First-principles data

gadolinium-doped zinc blende AlN, 16.7 at.% on the cation sublattice, stress-free, one quasi-random Al40Gd8N48 cell
functional: LDA
remark: not checked against measurements
a-axis lattice constant: 4.488 Å

amorphous HfO2 with 6.7 F per nm², reaction HfI* + F* + SiI4(g) → HfI2* + SiFI3(g) at a top Hf atom (originally bonded to 5 F and 1 O), 1.19 nm² cell
functional: rev-vdW-DF2//r2SCAN+rVV10
remark: not checked against measurements; a state may be metastable; one patch of a glass that a learned potential made; the surface is metastable, as it has a lower form
ΔE of ligand uptake: -0.04 eV

polar Pca2₁ orthorhombic Hf$_{0.5}$Zr$_{0.5}$O$_{2}$, (001) film at -3% biaxial strain, one quasi-random Hf16Zr16O64 cell
functional: PBEsol
remark: not checked against measurements
a-axis lattice constant: 5.085 Å
unit-cell edge b: 4.883 Å
cell parameter c: 5.165 Å

gaseous Ga(OMe)2, name: dimethoxogallium
functional: ωB97M-V without VV10//ωB97X-D3(BJ)
total dipole moment: 2.32 D